Calculated properties

formula; symmetry; functional; minimum Mn–O interatomic distance [Å]; minimum Ti–O interatomic distance [Å]
MnTiO4; Cccm; r²SCAN+U; 1.90; 1.96